Computed values

gaseous InH2(OEt), name: ethoxodihydridoindium
functional: ωB97M-V without VV10//ωB97X-D3(BJ)
net dipole moment: 1.54 D

fluorinated α-phase Al2O3(0001) with 10.2 F per square nanometre, reaction Al* + 3 F* + 2 SiCl4(g) → Al vacancy + AlFCl2(g) + 2 SiFCl3(g) at a top Al atom (originally bonded to 3 F and 3 O), in a rebuilt form of the surface, 1.37 nm² cell
functional: r2SCAN+rVV10
remark: this method missed its lab check on which materials etch; the starting site has a lower form; the surface has many rebuilt forms, and lower ones may exist
net reaction energy per atom removed: 4.08 eV

the third intermediate in the aqueous cleavage of the Si-N bond of Si(NH2)3-NHSiH3 (a cluster model of silicon nitride) by HF2⁻ with NH4⁺, 3 further explicit waters, etchant at 1 mol/L, its parts already together, associative path; at this point: adduct
functional: ωB97M-V/SMD//B3LYP-D4
Wiberg bond index of the Si–N bond to the leaving group: 0.39
IAO charge on the central Si atom: 1.76 e
IAO partial charge of the leaving nitrogen atom: -0.96 e
Wiberg index of the Si–F bond just formed: 0.48

one Ca atom on a free-standing pristine HfS2 monolayer with the octahedral 1T structure
functional: rev-vdW-DF2 on r2SCAN+rVV10 geometries
remark: the same calculation in r2SCAN+rVV10 missed its lab check
adsorption energy at the most stable site, relative to the isolated atom (positive = bound): 3.47 eV

tetragonal (P42/nmc) HfO2 with Pb on 6.25% of the cation sites and compensating vacancies on 3.12% of the O sites, stress-free, one quasi-random Hf30Pb2O62 cell
functional: DFT (PBEsol)
remark: not checked against measurements; the tetragonal cell is distorted, and is tetragonal only on average
calculated band gap E_g (counting any defect levels): 3.47 eV

AlTi2N (P63/mmc, #194), Ru diffusing by the vacancy mechanism, on Al's site, paired with a vacancy of Al
functional: RPBE on r2SCAN geometries
remark: the same calculation in r2SCAN missed its lab check
diffusion activation energy at constant vacancy concentration: 0.78 eV

gas-phase reaction SnCpCl3 → SnCpCl2 + Cl
functional: a collision-limit estimate on ωB97M-V//PBE0-D3(BJ)
remark: not checked against measurements
log10 of the upper limit to the high-pressure-limit rate constant (s⁻¹) at 200 °C: -21.7
log10 of the upper limit to the high-pressure-limit rate constant (s⁻¹) at 300 °C: -14.9
log10 of the upper limit to the high-pressure-limit rate constant (s⁻¹) at 400 °C: -10.0

alpha-Ge, H interstitial defect adjacent to a substitutional B atom, at the measured lattice, charge 0, C3v symmetry, local vibrational mode: the highest of 4, mainly a stretch of B-H
functional: DFT (PBEsol)
remark: rough, as the stretch pulls hard on its neighbours
vibrational wavenumber in the harmonic approximation using a cell with 64 sites and a single k point: 1903 cm-1

AlB2-type VB2, r2SCAN structure
functional: HSE06 hybrid DFT
v_F (Fermi-surface average): 6.84 ×10⁵ m/s

the reaction CH2OH* → CH2* + OH* on Sc/Si-terminated ScSi(010) (axes c < a < b)
functional: r2SCAN+rVV10//rev-vdW-DF2
remark: not checked against measurements; the program warned about an electronic state
reaction energy with each species adsorbed separately: -1.31 eV

amorphous SiO2 surface bearing 4.1 OH groups per nm², reaction O-H* + Mo(cht)(CO)3 → O-Mo(CO)3(cht·H)* (Mo(cht)(CO)3 = tricarbonyl(cycloheptatriene)molybdenum), 1.45 nm² cell
functional: r2SCAN+rVV10
remark: one patch of a glass that a learned potential made; the slab has a lower form
H–C separation at the saddle point for the bond that forms: 1.40 angstrom
Mo–O separation at the saddle point for the bond that forms: 3.32 angstrom
O–H separation at the saddle point for the bond that breaks: 1.39 angstrom
minimum possible magnitude of the transition state's imaginary frequency: 1255 cm-1
zero-point energy correction to the transition-state energy relative to the separated reactants: -0.11 eV

Mo2C (Pbcn, #60), Al impurity, rich limits set by the pure elements or spontaneous vacancies, ignoring other compounds
functional: PBEsol on r2SCAN geometries
remark: not checked against measurements
equilibrium E_a for interstitial diffusion from the ground-state site, Mo-rich: 5.05 eV
equilibrium E_a for interstitial diffusion from the ground-state site, C-rich: 5.35 eV

unmodified ZrO2(-111) in the monoclinic phase, ordered monolayer of the phosphonic acid C18H39O3P (R-PO(OH)2 → RPO3H* + H*, R = octadecyl, H* on a surface anion)
functional: rev-vdW-DF2
remark: this kind of calculation missed its lab check; at one density or more, a proton has passed between the heads, so the equation gives their average form; at one density or more, protons moved, so the layer isn't quite the equation's product
molecular surface concentration (2.25 or 4.51, whichever has the lower energy per molecule): 2.25 molecules/nm²

In–As oxidation by Cl2(aq) in InAs modeled as the In(OH)2(H2O)-AsH2 cluster, 3 further explicit waters, etchant at 1 mol/L, multistep oxidation
functional: ωB97M-V/SMD//B3LYP-D4
remark: this method missed its lab check; includes the metal's uptake of water; the metal may hold too few waters
electronic energy of the pre-reaction complex with respect to the separated reactants: -66.4 kJ mol⁻¹
electronic energy of the first transition state relative to the separated reactants (In-Cl forms, As-Cl forms and Cl-Cl breaks): -44.6 kJ/mol
electronic energy of the intermediate relative to the separated reactants (with the bond whole and a new group other than water on the metal after the oxidant has split): -333.9 kJ/mol
relative electronic energy of TS2 (In–As scission with 3 H transfers, separated reactants = 0): -307.1 kJ mol⁻¹
electronic energy of the product complex relative to the isolated reactants: -400.4 kJ mol⁻¹

β-Si3N4 (P63/m, #176), Ge atom occupying a N lattice site, charge -2, spin 1/2, on the N site with 3 Si at a mean 1.74 Å, about Cs symmetry, nucleus: N with 3 Si at 1.74 to 1.75 Å, 2.67 Å from the atom with the most spin
functional: DD-PBE0 on HSE06 geometries
remark: this charge is never the stable one
isotropic ¹⁴N hfcc: 2.80 MHz
nitrogen-14 anisotropic hyperfine parameter (A∥ − a)/2: 1.00 MHz
¹⁴N nuclear quadrupole coupling constant: -2.12 MHz
spin density integrated over the atom's Voronoi cell: 0.033 electrons

ZB InP, Mg atom occupying an In lattice site, with the pure elements as reservoirs
functional: r2SCAN+rVV10 with HSE06 band edges
remark: not checked against measurements
E_form (E_F at midgap): -0.17 eV
defect charge state q (E_F at midgap): -1 e

N-covered Cu(100) at a coverage of 15.8 N atoms/nm², starting from the clean surface, removal of one surface atom as Cu(g), 1.01 nm² cell
functional: RPBE//r2SCAN+rVV10
remark: not checked against measurements; a rebuilt layer, which a real surface needn't reach; an upper bound
E_removal (easiest site found, any ligands from the surface): 3.32 eV

C2 adsorbed on the Co/Si-terminated CoSi2(110) surface
functional: rev-vdW-DF2
nearest-neighbour C_ads–Si_surf distance: 1.83 angstrom
nearest-neighbour C_ads–Co_surf distance: 2.06 angstrom
carbon–carbon bond length in the adsorbate: 1.28 angstrom

oxygen interstitial (O_i) in amorphous InGaZnO4, at a site where it rests at charge 0 as a peroxide ion, with O bonded to Ga at 1.94 Å, Ga at 2.32 Å, and O bonded to Ga at 1.89 Å, Zn at 2.27 Å, Zn at 2.36 Å
functional: HISS
remark: a learned potential made the glass; not checked against measurements, and a related check on crystals missed; a single hole may be bound too weakly; one site in one model
E_CBM - E(0/-): 0.81 eV
E_CBM - E(-/2-): 2.24 eV
E(0/-) - E_VBM: 2.68 eV
E(-/2-) - E_VBM: 1.26 eV

gaseous RuOBr, name: bromooxoruthenium
functional: PBE0-D3(BJ)//ωB97X-D3(BJ)
remark: not checked against measurements; a ground state's spin is unsure
adiabatic IP: 9.14 eV
vertical first electron affinity: 1.98 eV
electron affinity (adiabatic): 2.49 eV

aqueous conversion of [NbO(C3H2O4)(OH)(H2O)2] (distorted octahedral, singlet, ligand bound by 2 carboxyl O) to [NbO(C3H3O4)(OH)2(H2O)] (octahedral, singlet, ligand bound by 2 carboxyl O, protonated at carboxyl O), balanced by liquid water; ligand, in any protonation state: malonate
functional: r2SCAN-D4/SMD//B3LYP-D4 with no outer waters
remark: not checked against measurements
ΔG⦵ at 25 °C: 0.2 kJ mol⁻¹

H2O + SiH(OH)2(GeH3) → SiH(OH)3 + GeH4 (in water), undissociated molecules at 1 mol/L in pure water, no explicit solvent
functional: DLPNO-CCSD(T)/CBS//B3LYP-D4 plus ωB97M-V/SMD solvation
remark: checked against only a few measurements
Gibbs free energy change for the reaction at 25 °C: -109.9 kJ mol⁻¹

monoclinic HfO2 (P21/c, #14), F interstitial defect adjacent to an Al atom occupying a Hf lattice site, charge -1, spin 1/2, about C1 symmetry, nucleus: O with 1 O at 2.07 Å and 3 Hf at 2.08 to 2.16 Å, 2.07 Å from the atom with the most spin
functional: DD-PBE0 on HSE06 geometries
remark: this charge is never the stable one
Fermi contact hyperfine coupling a_iso of ¹⁷O: -50.2 MHz
¹⁷O dipolar hyperfine coupling T (A∥ = a_iso + 2T): -60.2 MHz
¹⁷O quadrupole coupling constant: -3.98 MHz
spin density integrated over the atom's Voronoi cell: 0.356 electrons

GaAs (001) (clean, c(4x4) beta reconstruction), reaction 2 As (top layer) → As2(g) + a dimer vacancy (desorption of a group V dimer) at the two atoms of one dimer (bare As and bare As), the dimer is the middle one of its block, 1.28 nm² cell
functional: HSE06-D3(BJ)//r2SCAN+rVV10
remark: not checked against measurements; for the first to leave a perfect terrace
reaction energy including product desorption: 5.25 eV

non-crystalline In–Ga–Zn oxide with [In]:[Ga]:[Zn] = 1:1:2, O atom (bonded to 2 In and 2 Zn at 1.95 to 2.21 Å), defect-free, quenched sample 6
functional: r2SCAN with semicore states
remark: such values missed their lab check; a learned potential made the glass
¹⁷O C_Q: 2.31 MHz

gas-phase dissociative ionization e⁻ + SnMe3(SiH3) → SnMe3⁺ + SiH3 + 2 e⁻
functional: B2GP-PLYP-D3(BJ)//ωB97X-D3(BJ)
remark: not checked against measurements
thermochemical onset at 0 K: 9.17 eV

aqueous Si–H oxidation of SiF3-H with peracetic acid as the oxidant, 3 further explicit waters, etchant at 1 mol/L, multistep oxidation
functional: r2SCAN-D4/SMD//B3LYP-D4
remark: this method missed its lab check; B3LYP-D4 and ωB97M-V disagree, so the saddle may be misplaced
overall free-energy barrier ΔG‡ (25 °C, largest climb from the reactants or any earlier minimum): 26.7 kJ mol⁻¹
log10(k_Eyring/s⁻¹) per bond at 25 °C with 1 mol/L etchant: 8.1

amorphous In-Ga-Zn oxide (In:Ga:Zn = 3:1:2), O atom (neighbours Ga at 1.88 Å (which has 3 O), Zn at 1.96 Å (4 O), In at 2.24 Å (5 O), Zn at 2.31 Å (4 O); 2.24 Å from the defect) at an O vacancy (charge 0; the missing O was bonded to 2 In, 1 Ga and 1 Zn; nearest metals Ga at 1.5 Å, In at 1.9 Å, Zn at 2.0 Å, In at 2.6 Å and Ga at 3.0 Å), 1 eV broadening, energy scale calibrated to ZnO's measured peak
functional: LAK with a full core hole on r2SCAN geometries
remark: not checked against measurements; a learned potential made the glass
X-ray absorption cross-section σ at O K-edge peak 1 of 3: 0.98 Mb
X-ray absorption cross-section σ at the 2nd of 3 O K-edge peaks: 0.97 Mb
oxygen K-edge X-ray absorption cross section at peak 3 of 3: 0.43 Mb

Ti at the (11-21)[1-100] symmetric tilt grain boundary in hcp Ru, one solute atom per 0.84 nm²
functional: r2SCAN meta-GGA
remark: only its sign was checked against measurements; the host has moments that may be an artifact
Rice-Wang change in work of separation per solute atom, solute at its most stable site on either fracture surface (negative if embrittling): -0.42 eV
change in the Griffith work of interfacial separation due to the solute (most stable site on either fracture surface): -0.08 J m-2

RhH2Cl → RhHCl + H (gas phase)
functional: r2SCAN-D4//ωB97X-D3(BJ)
remark: not checked against measurements; a species has a lower, rearranged form
BDE(0 K): 2.82 eV

reaction 3 Rh(acac)(CO)2(g) + 4/3 Si3H8(g) → Rh3Si4(s) + 3 CH3CCH(g) + 3 CH2CO(g) + 6 CO(g) + 23/6 H2(g) + 3 H2O(g), acac: acetylacetonate
functional: optB88-vdW//rev-vdW-DF2
remark: this method missed its lab check, putting depositions too far uphill
ΔE_rxn (electronic): 8.10 eV
ΔG_rxn (200 °C, each gas at 1 bar): -2.61 eV
ΔG_rxn (300 °C, each gas at 1 bar): -4.64 eV
ΔG_rxn (400 °C, each gas at 1 bar): -6.65 eV

gaseous Nb(NMe2)2, name: bis(dimethylamido)niobium
functional: r2SCAN-D4//ωB97X-D3(BJ)
remark: not checked against measurements
vertical IP: 5.85 eV
adiabatic IP: 5.55 eV
vertical first electron affinity: 0.08 eV
electron affinity (adiabatic): 0.13 eV
vertical electron detachment energy of the anion: 0.13 eV